MoSSe (space group P-6m2, #187), under biaxial strain of +1.6% in the (0001) plane by DFT-LDA => computed minimum direct energy gap 0.711 eV